First-principles data

Compound & Symmetry & System & Method & Shortest N–O bond length, q = +5 [Å] & Distance of the N atom from the lattice site, charge +5 [Å] \\
\hline
tetragonal lead titanate & P4mm, no. 99 & O-site N, on the 2c site with 2 Ti neighbours at a mean 1.97 Å & DD-RSH-CAM & 1.21 & 2.05 \\